- m-hafnium(IV) oxide, substitutional Na on the Hf site (Na_Hf), total magnetization (μB): 1 for q = 0, 0 for q = -1, metastable minimum for q = 0: HSE06 (remark: such energies were too low in their lab check) vertical emission energy for radiative capture of an electron by the defect in charge state 0 3.23 eV
- La3ZrSb5 (No. 193), r²SCAN geometry: r2SCAN with spin–orbit coupling + Boltzmann transport with a constant relaxation time (remark: the same calculation in r2SCAN missed its lab check on Hall coefficients for a constant mean free path; without dispersion, so weakly bound layers or chains may lie too far apart; may not be converged; so anisotropic that a polycrystal's value can lie far from the mean) low-field ordinary Hall constant at 295 K for a field applied along the a direction (positive if hole-like) 7.85 ×10⁻¹⁰ m³/C, ordinary Hall resistivity per unit field ρH/B at 295 K for weak B along c (negative for electron-like conduction) 12.8 ×10⁻¹⁰ m³/C, orientationally averaged weak-field ordinary Hall coefficient at 295 K 9.49 ×10⁻¹⁰ m³/C
- amorphous InGaZnO4 of low density (4.75 g/cm³), O atom (bonded to 1 In, 1 Ga and 1 Zn; 2.71 Å from the defect) at interstitial H (charge -1; as H on metal; nearest metals Ga at 1.6 Å, Ga at 2.0 Å, Ga at 2.8 Å, Zn at 3.3 Å and In at 3.4 Å): r2SCAN (remark: such values missed their lab check; a learned potential made the glass; usually not the lowest form at this charge) C_Q (e²qQ/h) of ¹⁷O 6.11 MHz, asymmetry parameter of the nuclear quadrupole interaction 0.45
- reaction Ta((CH3)3CN)(N(CH3)2)3* → Ta(CH3C(CH2)(CH3)N)(N(CH3)2)3* + H* on Si-terminated TaSi2(10-12): harmonic transition-state theory on RPBE//rev-vdW-DF2 log10 of the reverse rate coefficient in s⁻¹ per surface site at 300 °C, for unit coverages of the reacting species -6.3, base-10 logarithm of the reactive sticking coefficient at 300 °C -32.5
- bare W(110), HfCl4 adsorbed on a full inhibitor layer of iodoethane (bound by EtI → C2H4* + I* + ½ H2; 2.7 per nm²), 1.48 nm² cell: r2SCAN+rVV10 minimum Hf(molecule)–C(inhibitor) distance 3.34 Å, height of the precursor's Hf relative to the undisturbed layer's topmost non-H atom 2.7 Å, net QTAIM (Bader) charge of the adsorbed species -0.05 e
- Al(CH3)(ads) → Al(ads) + CH3(ads) on Mo(321): r2SCAN+rVV10//rev-vdW-DF2 (remark: the same calculation in rev-vdW-DF2 missed its lab check) activation energy from the adsorbed reactant 0.14 eV
- amorphous SiO2 with a surface OH concentration of 4.1 × 10¹⁴ cm⁻², etch step (*O)SiF3 + HF(g) + H2O(g) → *OH + H2O(g) + SiF4(g) (HF breaking the last Si-O back bond, with H2O as the proton's relay; once the site has reacted with 2 HF), site with one Si atom initially bonded to three F (1.56, 1.57, 1.57 Å) and one O (1.60 Å), 1.45 nm² surface cell: rev-vdW-DF2//r2SCAN+rVV10 (remark: not checked against measurements; one patch of a glass that a learned potential made; one site of one small amorphous model; the surface is metastable, as it has a lower form) E_ads of both molecules together before reaction (negative if bound) -1.08 eV, ΔE (separated reactants → separated products) -0.26 eV, energy of reaction from the isolated reactants to the adsorbed products, without desorption -0.78 eV, total desorption energy of both gaseous products 0.52 eV
- tungsten monocarbide (No. 187), WC-type, (10-10)[-12-10] shear, other stress components relaxed: r2SCAN strain normal to the shear plane at 21% shear strain 3.6 %, strain normal to the shear plane at 24.5% shear strain 4.6 %, strain normal to the shear plane at 28% shear strain 5.6 %, strain normal to the shear plane at 31.5% shear strain 6.5 %
- substitutional W on the Ir site in amorphous Ir45Ta55, site-averaged: RPBE on r2SCAN geometries (remark: not checked against measurements; a learned potential made the glass; only 2 sites gave a value; sites were chosen for an easy hop of the host's atom) Eb(solute–V_Ir), neighbouring pair, positive for attraction -0.19 eV, energy barrier for hopping into an adjacent Ir vacancy 0.88 eV
- S + Ca system (two neutral atoms in free space), state: lowest found, energy reference: free atoms: scalar-relativistic LDA (remark: not checked against measurements) E_int at R = 1.6 Å 3.646 eV, E_int at R = 1.8 Å -1.541 eV, E_int at R = 2 Å -3.899 eV
- beta-Si3N4 (P63/m), Pt on Si's site, net spin 0 μB at charge 0 and 1 μB at charge -1: HISS (remark: a lower electronic state was found; such values missed their lab check) vertical emission energy for radiative capture of an electron by the defect in charge state 0 3.38 eV, vertical photoionization energy for electron emission from charge state -1 5.12 eV, classical (Franck-Condon) emission energy for radiative hole capture at charge -1 1.51 eV, optical ionization energy (vertical) for hole detrapping from charge 0 3.24 eV
- gaseous GeMeBr3, name: tribromo(methyl)germane: PBE0-D3(BJ)//ωB97X-D3(BJ) (remark: not checked against measurements) ionisation energy (vertical) 10.11 eV, adiabatic IE 9.74 eV, electron affinity (vertical) 0.42 eV, adiabatic electron affinity (EA_a) 1.64 eV, anion VDE 3.01 eV